Calculated properties

At the transition-state theory on RPBE//r²SCAN+rVV10 level, the reaction SiH2Cl2(g) → SiH2Cl* + Cl* (dissociative adsorption) at the two atoms of one dimer (bare Si and bare Si) on otherwise hydrogen-terminated silicon (001)-(2×1) with one carbon atom in the nearest equivalent top site not bonded to the reaction site (2.36 nm² cell) (remark: r2SCAN+rVV10 missed its lab check on barriers) shows a log10 of the rate of crossing the barrier in s⁻¹ (from the gas at 1 Torr, per free site, 400 °C) of -0.7, a log10 of the rate of crossing the barrier in s⁻¹ (from the gas at 1 Torr, per free site, 600 °C) of -0.2, a log10 of the rate of crossing the barrier in s⁻¹ (from the gas at 1 Torr, per free site, 800 °C) of 0.2 and a log10 of the rate of crossing the barrier in s⁻¹ (from the gas at 1 Torr, per free site, 1000 °C) of 0.4.